Simulation summary

formula, symmetry, method, result
MnNaRb3Cl6, "R-3m, rhombohedral", r2SCAN+U+rVV10, energy above the ground-state hull 61 meV/atom; ρ 2.67 g cm⁻³
Tl3CdNa4, "P-4m2, tetragonal", DFT-r2SCAN, unscreened Drude plasma energy 3.57 eV; smallest eigenvalue of the unscreened plasma frequency tensor 3.41 eV; lowest plasmon excitation energy 9.05 eV; −Re(ε)/Im(ε) at a wavelength of 633 nm 0.37; solar absorptance α_s (opaque) 37 %; visible light transmittance of a 10 nm film 17 %
C16H14N2O4, "P-1, triclinic", r2SCAN+rVV10, electron effective mass at 21° from [1−11] 0.82 m₀; electron effective mass at 5° from [111] 2.6 m₀; electron effective mass at 26° from [10−1] 18 m₀
Ti2HgI6, "C2/m, monoclinic", r2SCAN+U+rVV10 shifted to the HSE06 gap, "refractive index n for 589 nm light polarised at 24° to the c axis 2.54; n (E ∥ b, λ = 589 nm) 2.65; principal refractive index at 589 nm (26° from a) 2.94"
Ga6ZnBa, "P4/mmm, tetragonal", DFT-r2SCAN, electron occupation of the 4p subshell per gallium atom 2.3; centre of gravity of the occupied Ga 4p states with respect to the Fermi energy -3.43 eV
Pd2ScSi2, "I4/mmm, tetragonal", DFT-r2SCAN, electron occupation of the 3d subshell per scandium atom 1.8; centre of gravity of the occupied Sc 3d states with respect to the Fermi energy -1.98 eV; electron occupation of the 4d subshell per palladium atom 9.3; centre of gravity of the occupied Pd 4d states with respect to the Fermi energy -4.14 eV; electron occupation of the 3p subshell per silicon atom 3.0; centre of gravity of the occupied Si 3p states with respect to the Fermi energy -3.93 eV
Ga3Ag2, "P-3m1, trigonal", DFT-r2SCAN, imaginary part of the interband dielectric function at 0.5 eV 86; imaginary part of the interband dielectric function at 0.75 eV 69; imaginary part of the interband dielectric function at 1 eV 36; imaginary part of the interband dielectric function at 1.25 eV 23; imaginary part of the interband dielectric function at 1.5 eV 20; imaginary part of the interband dielectric function at 2 eV 19
PuFeF6, "P-1, triclinic", r2SCAN+U, electron occupation of the 2p subshell per fluorine atom 5.6; occupied F 2p band center relative to the valence band maximum -5.17 eV
PdBa2S3, "Immm, orthorhombic", r2SCAN+rVV10, reflection dip wavelength λ_dip 680 nm; dip reflectance 17 %
Ir6WV3, "P2_1/m, monoclinic", DFT-r2SCAN, density of states at the Fermi level with spin-orbit coupling 0.66 per eV per atom; cohesive energy per atom with spin-orbit coupling (SOC) 6.46 eV atom⁻¹
GaTi4N2, "Cmcm, orthorhombic", DFT-r2SCAN, density of states at the Fermi level 0.43 per eV per atom
Pu2PaO8, "P1, triclinic", DFT-r2SCAN, computed direct band gap 0.63 eV; computed band gap with SOC 0.38 eV
Ga2In3Mg4, "C2/m, monoclinic", DFT-r2SCAN, absorption cross section per unit volume of a small sphere in water from 400 to 700 nm 7.6 μm²/μm³; absorption cross section per unit volume of a small sphere in water from 700 to 1350 nm 2.7 μm²/μm³
Fe2Rh6Pt, C2/m, r2SCAN + spin-orbit coupling, magnetic anisotropy constant K 0.090 MJ/m³; magnetocrystalline anisotropy (MCA) 0.035 meV per magnetic atom
ZrCuBa2S5, "Cmc2_1, orthorhombic", r2SCAN+rVV10, electron occupation of the 5p subshell per barium atom 6.0; centre of gravity of the occupied Ba 5p states with respect to the Fermi energy -12.11 eV; electron occupation of the 3d subshell per copper atom 9.5; centre of gravity of the occupied Cu 3d states with respect to the Fermi energy -2.32 eV; electron occupation of the 4d subshell per zirconium atom 2.6; electron occupation of the 3p subshell per sulfur atom 5.0
Zn3Fe9(PO4)8, P-1, r2SCAN+U, energy above the ground-state hull 6 meV/atom; ρ 4.03 g cm⁻³